formula	space group	theory	unscreened plasma energy of free electrons [eV]	least unscreened plasma energy over polarisations [eV]	plasmonic quality −ε1/ε2 at 633 nm	sunlight absorbed by an opaque piece [%]	daylight through a 10 nm film [%]	width of hyperbolic range [eV]
intermetallic NiRh2Ir2	#71	r²SCAN	6.54	5.37	0.80	20	9	0.00